First-principles data

Compound	System	Method	Remark	Result
F on O's site in a stack of amorphous HfO2 and amorphous SiO2 between TiN(001) electrodes with 1.7 more O per nm²	2.1 Å from the electrode's outer plane at interface 1 (with the amorphous HfO2), at a site bonded to 2 Hf + 1 Ti, 8.6×10¹³ per cm²	r²SCAN	one site in one model	number of electrons the electrode gains from the defect, from Bader analysis 0.45; nearest-neighbour distance of the F atom (F–Hf) 2.05 Å; net atomic charge of F from Bader analysis -0.81 e
antipolar orthorhombic (Pbca) ZrO2 with Y on 6.25% of the cation sites and compensating vacancies on 1.56% of the O sites	stress-free, one quasi-random Zr30Y2O63 cell	r2SCAN+rVV10	-	effective coordination number of Y 6.4; average length of bonds to Y 2.258 Å; effective coordination number of Zr 6.7; average length of bonds to Zr 2.147 Å; effective coordination number of O 3.4; average length of bonds to O 2.150 Å
one Hf atom on suspended single-layer 1H-WS$_{2}$ with a vacancy cluster of one W plus its six nearest-neighbour S atoms	-	RPBE on r2SCAN+rVV10 geometries	not checked against measurements; the empty opening is metastable; leaving the opening costs more	trans-sheet penetration energy barrier measured from the as-landed position 0.26 eV
a-Al$_{2}$O$_{3}$ slab with 7.2 surface OH per nm²	reaction O-[C4H11Si]* + MoCl5 → O-MoCl4* + [C4H11Si]Cl at a full inhibitor layer of butylsilane (bound by SiH3(nBu) + H* → SiC4H11* + H2; 2.7 per nm²), 1.11 nm² cell	HSE06-D3(BJ)//r2SCAN+rVV10	not checked against measurements; one patch of a glass that a learned potential made; the slab has a lower form	reaction energy from the separated reactants to the adsorbed products -1.26 eV
the aqueous equilibrium [In(H2O)6]³⁺ + C6H4N3⁻ ⇌ [In(C6H4N3)(H2O)6]²⁺	ligand, in any protonation state: benzotriazole	r2SCAN-D4/SMD//B3LYP-D4 with no outer waters	the same calculation in ωB97M-V/SMD missed its lab check; the method's mean absolute error on like measurements is 8.8 log units	log₁₀ K$_{bind}$ (25 °C) 10.0
amorphous form of InGaZnO$_{4}$	O atom (bonded to 3 In and 1 Zn; 2.78 Å from the defect) at an O vacancy holding one H (charge -1; as H on metal; the missing O was bonded to 3 In and 1 Ga; nearest metals Ga at 1.5 Å, Zn at 1.9 Å, Ga at 2.2 Å, Zn at 3.2 Å and Ga at 3.3 Å)	HSE06 on r2SCAN geometries	such values missed their lab check; a learned potential made the glass; metals trap two of the electrons, and in HSE06 such forms are almost never as stable as charge +1	electric quadrupole coupling constant C_Q of the O-17 nucleus 1.65 MHz
gas-phase reaction H2O + Si(OCH3)(OSiH3)3 → Si(OH)(OSiH3)3 + CH3OH	second reactant: a molecular model of a methoxy group; surface modeled: silica	PW6B95-D3(BJ)//ωB97X-D3(BJ)	not checked against measurements	298 K activation enthalpy for the singlet channel measured from the separated-reactant asymptote 274.6 kJ/mol
macedonite (O$_{3}$PbTi)	$\mathrm{As_{Ti}}$ defect	r²SCAN	-	r$_{min}$(As–O), charge state q = +1 1.70 Å; magnitude of the As displacement from its lattice site for defect charge +1 0.01 Å; r$_{min}$(As–O), charge state q = -1 1.76 Å; magnitude of the As displacement from its lattice site for defect charge -1 0.04 Å